First-principles data

- Y2Ge2O7 (100)/SrIn2P2 (0001) interface: r2SCAN+rVV10 work of separation 0.99 J/m², interface dipole -0.83 eV